{"compound": "monoclinic In2 Te6 Zr3", "space_group": "C2/m", "method": "r2SCAN+rVV10", "imaginary part of the interband dielectric function at 0.5 eV": 6.6, "imaginary part of the interband dielectric function at 0.75 eV": 5.3, "imaginary part of the interband dielectric function at 1 eV": 7.8, "imaginary part of the interband dielectric function at 1.25 eV": 13, "imaginary part of the interband dielectric function at 1.5 eV": 13, "imaginary part of the interband dielectric function at 2 eV": 9.9}
{"compound": "tetragonal La2 Mg1 Ni4 Si3", "space_group": "P-4m2", "method": "r2SCAN meta-GGA", "imaginary part of the interband dielectric function at 0.5 eV": 93, "imaginary part of the interband dielectric function at 0.75 eV": 41, "imaginary part of the interband dielectric function at 1 eV": 24, "imaginary part of the interband dielectric function at 1.25 eV": 18, "imaginary part of the interband dielectric function at 1.5 eV": 16, "imaginary part of the interband dielectric function at 2 eV": 14}
{"compound": "LaSc2MgAu4", "space_group": "R-3m", "method": "r2SCAN meta-GGA", "imaginary part of the interband dielectric function at 0.5 eV": 87, "imaginary part of the interband dielectric function at 0.75 eV": 58, "imaginary part of the interband dielectric function at 1 eV": 61, "imaginary part of the interband dielectric function at 1.25 eV": 48, "imaginary part of the interband dielectric function at 1.5 eV": 22, "imaginary part of the interband dielectric function at 2 eV": 8.7}
{"compound": "SrLaTe2", "space_group": "R-3m", "method": "r2SCAN+rVV10", "imaginary part of the interband dielectric function at 0.5 eV": 2.5, "imaginary part of the interband dielectric function at 0.75 eV": 5.5, "imaginary part of the interband dielectric function at 1 eV": 1.7, "imaginary part of the interband dielectric function at 1.25 eV": 1.4, "imaginary part of the interband dielectric function at 1.5 eV": 2.9, "imaginary part of the interband dielectric function at 2 eV": 1.9}
{"compound": "rhombohedral Ag1 Al2 Y1", "space_group": "R-3m", "method": "r2SCAN meta-GGA", "imaginary part of the interband dielectric function at 3 eV": 15, "imaginary part of the interband dielectric function at 5 eV": 6.7}
{"compound": "Mg16TaAl12", "space_group": "I-43m", "method": "r2SCAN meta-GGA", "imaginary part of the interband dielectric function at 3 eV": 11, "imaginary part of the interband dielectric function at 5 eV": 2.1}
{"compound": "orthorhombic Ge3 N2 Y7", "space_group": "Cmmm", "method": "r2SCAN meta-GGA", "imaginary part of the interband dielectric function at 3 eV": 13, "imaginary part of the interband dielectric function at 5 eV": 8.8}
{"compound": "tetragonal Fe4 In1 Ir2 Si1", "space_group": "P-4m2", "method": "r2SCAN meta-GGA", "imaginary part of the interband dielectric function at 0.5 eV": 67, "imaginary part of the interband dielectric function at 0.75 eV": 41, "imaginary part of the interband dielectric function at 1 eV": 25, "imaginary part of the interband dielectric function at 1.25 eV": 23, "imaginary part of the interband dielectric function at 1.5 eV": 23, "imaginary part of the interband dielectric function at 2 eV": 23}
{"compound": "cubic Cu1 S1 Ta5", "space_group": "F-43m", "method": "r2SCAN meta-GGA", "imaginary part of the interband dielectric function at 0.5 eV": 78, "imaginary part of the interband dielectric function at 0.75 eV": 43, "imaginary part of the interband dielectric function at 1 eV": 35, "imaginary part of the interband dielectric function at 1.25 eV": 35, "imaginary part of the interband dielectric function at 1.5 eV": 27, "imaginary part of the interband dielectric function at 2 eV": 22}
{"compound": "orthorhombic Nb5 Sb1", "space_group": "Cmmm", "method": "r2SCAN meta-GGA", "imaginary part of the interband dielectric function at 3 eV": 20, "imaginary part of the interband dielectric function at 5 eV": 14}
{"compound": "orthorhombic rhodium vanadate", "space_group": "Cmmm", "method": "r2SCAN meta-GGA", "imaginary part of the interband dielectric function at 0.5 eV": 9.4, "imaginary part of the interband dielectric function at 0.75 eV": 8.0, "imaginary part of the interband dielectric function at 1 eV": 11, "imaginary part of the interband dielectric function at 1.25 eV": 9.2, "imaginary part of the interband dielectric function at 1.5 eV": 11, "imaginary part of the interband dielectric function at 2 eV": 12}
{"compound": "ScMgZn4", "space_group": "P6/mmm", "method": "r2SCAN meta-GGA", "imaginary part of the interband dielectric function at 0.5 eV": 49, "imaginary part of the interband dielectric function at 0.75 eV": 23, "imaginary part of the interband dielectric function at 1 eV": 16, "imaginary part of the interband dielectric function at 1.25 eV": 17, "imaginary part of the interband dielectric function at 1.5 eV": 16, "imaginary part of the interband dielectric function at 2 eV": 17}